Computed values

- Ta<sub>3</sub>Fe<sub>3</sub>AlSi<sub>5</sub> (Immm, orthorhombic): r2SCAN net magnetic moment μ 0.00 μB/atom
- Ca11Al14O32 (C2), (110) surface: r2SCAN surface energy σ 1.34 J m-2